Computed values

* Ag$_3$SbTe$_4$ (C2/m), neutral vacant Te site (next to 5 Ag and 1 Sb), 24-atom supercell, referenced to the pure elements: HSE06 (remark: doubtful: it includes the strain energy of another functional's geometry) formation energy 0.5 eV
* cubic perovskite potassium copper trifluoride, neutral vacant Cu site, 40-atom supercell, referenced to the pure elements: r2SCAN+D4 formation energy 2.1 eV
* V12Ga3Sn (Pmmm), neutral Ga vacancy (site 1 of 2), 32-atom cell, from the pure elements: SevenNet-0 (machine-learned potential) formation energy 2.7 eV
* MnVCa$_2$O$_7$ (Cm), neutral vacant O site (site 4 of 5), 33-atom supercell, referenced to the pure elements: r2SCAN+rVV10 (remark: doubtful: it includes the strain energy of another functional's geometry) formation energy 2.3 eV
* GaAl7N7As (Pm), neutral N vacancy (site 1 of 7), 32-atom cell, from the pure elements: r2SCAN formation energy 5.9 eV
* Pt$_3$RuY$_4$ (P4/mmm), neutral vacant Pt site (site 2 of 2), 32-atom supercell, referenced to the pure elements: vdW-DF2 (remark: doubtful: it includes the strain energy of another functional's geometry) formation energy 2.4 eV
* CuAgBa$_2$ (P$\bar{1}$), neutral vacant Ag site, 32-atom supercell, referenced to the pure elements: r2SCAN formation energy 0.8 eV
* Hf6ZrC3N4 (C2/m), neutral C vacancy (site 1 of 2), 42-atom cell, from the pure elements: r2SCAN formation energy 2.1 eV
* CdZnO2 (Cmmm), neutral F interstitial, 32-atom cell, from the pure elements: r2SCAN formation energy -1.5 eV
* TiLiNO (Pmmn), neutral vacant O site, 32-atom supercell, referenced to the pure elements: MS-PBEl (remark: doubtful: it includes the strain energy of another functional's geometry) formation energy 5.7 eV
* YPdAs (P31m), neutral Pd vacancy, 27-atom cell, from the pure elements: LDA (remark: doubtful: it includes the strain energy of another functional's geometry) formation energy 1.3 eV
* Zr$_4$MgN$_5$ (I4/m), neutral vacant N site (next to 2 Mg and 4 Zr), 30-atom supercell, referenced to the pure elements: PET-OMat-S (machine-learned potential) formation energy 3.7 eV
* InAg$_2$BaSe$_4$ (I$\bar{4}$2m), neutral vacant Ba site, 32-atom supercell, referenced to the pure elements: optB88-vdW (remark: doubtful: it includes the strain energy of another functional's geometry) formation energy 6.2 eV
* quadruple perovskite Mn$_4$Cu$_3$CaO$_{12}$ (Im$\bar{3}$), neutral vacant Cu site, 40-atom supercell, referenced to the pure elements: PBEsol formation energy 2.5 eV
* AlCuCaBa (R3m), neutral antisite Ca on the Ba sublattice, 28-atom supercell, referenced to the pure elements: r2SCAN+rVV10 formation energy -0.1 eV
* Hg$_3$Cd$_4$Te$_7$ (P1), neutral antisite Cd on the Hg sublattice (site 3 of 3), 28-atom supercell, referenced to the pure elements: WC formation energy -0.2 eV